DFT (PBE) predicts that rhombohedral AgSbTi2O6 (space group R3, no. 146) (-0.75% biaxial strain in the (0001) plane) has a hole mass (harmonic mean over directions) of 1.558 m_e, an energy relative to the unstrained cell of 1.152 meV/atom and a mean in-plane stress, positive in tension of -1.601 GPa.
rVV10+U predicts that orthorhombic CuBiCl4 (space group Cmmm, no. 65) (remark: doubtful) has a hole mass (harmonic mean over directions) of 1.572 m_e.